With r2SCAN+rVV10, we obtain for the etch step (*Si)2(*SiCl)Si• + Br2(g) → (*Si)2(*SiCl)SiBr + Br(g) (the dangling bond taking Br from Br2) on (2×1) Si(100) with Cl on every dimer atom, one each (1.18 nm² surface cell) (remark: without the halogen atom's spin-orbit coupling) a ZPE correction to the reaction energy (separated reactants → separated products) of 0.01 eV.
With r2SCAN on r2SCAN+rVV10 geometries, we obtain for the reaction Si-CH3 + H2O → Si-OH + CH4 of one molecule with one Si-CH3 bond in organosilicate glass (SiCOH) with CH3/Si = 1 (Si22C22O33H66 model) (attack on Si bonded to 3 O and 1 C, cleaving one 1.84 Å bond to C that carries 3 H and 1 Si, at 111°, 111° and 112° to that bond, site chosen for low TS energy) (remark: not checked against measurements; the glass is a bond-switching model) a reactant complex energy with respect to the isolated molecule and the empty glass of -0.27 eV.
With r2SCAN + harmonic transition-state theory, we obtain for an O vacancy near the interface of amorphous HfO2 on amorphous In2O3 (2.0 Å into the amorphous HfO2 from interface 1, total charge +1, reaction: H in the O vacancy → the vacancy + H on a nearby anion) (remark: one path at one site in one model; only H's modes are counted; no tunnelling; not checked against measurements) a H/D KIE for the forward step at 125 °C of 1.9 and a H/D KIE for the forward step at 400 °C of 1.6.
With PBEsol on rescaled r2SCAN geometries, we obtain for a freestanding 0.43 nm (0001) film of Os (P63/mmc, No. 194) (2 ML thick) (remark: this method missed its lab check on elements' work functions) a work function Φ of 5.16 eV.